DFT results

1. Hf3NbC2N2 in Cm, -4.5% uniaxial strain along [001]: PET-MAD-S 1.6 (machine-learned potential) total energy per atom referenced to zero strain 26.86 meV per atom, uniaxial stress (tension positive) -16.12 GPa
2. Ti8N5 in P-4m2, -1.5% (100) biaxial strain: PET-MAD-S 1.6 (machine-learned potential) total energy per atom referenced to zero strain 7.403 meV per atom, mean biaxial stress (tension positive) -6.981 GPa
3. ordered Hg0.25Cd0.75S0.5Se0.5 in P3m1, under biaxial strain of +2% in the (0001) plane, other dimensions fixed: Stillinger-Weber (force field) total energy per atom referenced to zero strain 9.038 meV per atom, mean biaxial stress (tension positive) 2.657 GPa
4. Cs2AgTaS4 in Fddd, [001] axis strained uniaxially by +2%: MACE-MPA-0 (machine-learned potential) total energy per atom referenced to zero strain 0.774 meV per atom, uniaxial stress (tension positive) 0.358 GPa
5. BaPbSn2O6 in P4/mmm, [110] axis strained uniaxially by -0.8%: r2SCAN total energy per atom referenced to zero strain 0.781 meV per atom, uniaxial stress (tension positive) -1.985 GPa
6. ordered Hf0.5Zr0.25Ti0.25O2 in C222, +2.4% (001) biaxial strain: r²SCAN+D3(BJ) total energy per atom referenced to zero strain 9.204 meV per atom, mean biaxial stress (tension positive) 4.585 GPa
7. BaSrZrNbO6 in P4mm, -2.4% (100) biaxial strain: PET-OMAD-S (machine-learned potential) total energy per atom referenced to zero strain 20.24 meV per atom, mean biaxial stress (tension positive) -10.26 GPa
8. Au2P3 in C2/m, -0.8% uniaxial strain along [010]: PBEsol total energy per atom referenced to zero strain 0.421 meV per atom, uniaxial stress (tension positive) -0.875 GPa